harmonic transition-state theory on r2SCAN+rVV10//rev-vdW-DF2 gives the reaction Ru(Me-amd)2(CO)2* → Ru(CH3NC(CH3)NCH2)(Me-amd)(CO)2* + H* on Ru(0001) precovered with 10.1 H per nm² (1.59 nm² cell, Me-amd: N,N'-dimethylacetamidinate) (remark: the same calculation in rev-vdW-DF2 missed its lab check on clean surfaces' barriers; the search may have missed a lower arrangement of the layer; may be too fast, as any rise to the separated fragments isn't counted) a log₁₀ of the forward rate constant kf (s⁻¹) at 200 °C of 4.2, a log₁₀ of the forward rate constant kf (s⁻¹) at 300 °C of 5.6 and a log₁₀ of the forward rate constant kf (s⁻¹) at 400 °C of 6.6.